Simulation summary

compound, space group, method, remark, net moment [μB/atom]
MgClF, P4/nmm, r²SCAN, -, 0.00
TiMoH₃, P4/nmm, r²SCAN, -, 0.00
Cs₂AuC₆, P-3m1, PBE, -, 0.00
ZrCu₂, I4/mmm, PBE, -, 0.00
LiCuGa, P6₃/mmc, r²SCAN, -, 0.00
NaNO₃, Cc, r²SCAN, -, 0.00
Li₃CoMnO₅, C2/m, r2SCAN+U, the magnetic order is undecided, 0.00
MgHCl, P4/nmm, rev-vdW-DF2, -, 0.00
Li₂RuSi, F-43m, r²SCAN, -, 0.00
CaHgBi, F-43m, PBEsol, -, 0.00
Mg3Pd2AuH3, P2/m, r²SCAN, -, 0.00
Na₆CdTe₄, P6₃mc, r2SCAN+rVV10, -, 0.00
TlPbPS4, Pnma, r2SCAN+rVV10, -, 0.00
CaC2-type LuC₂, -, r2SCAN+rVV10, -, 0.00
SrPb3, Pm-3m, r²SCAN, -, 0.00
Na3Dy(BO3)2, P212121, r²SCAN, 4f moments left out, 0.00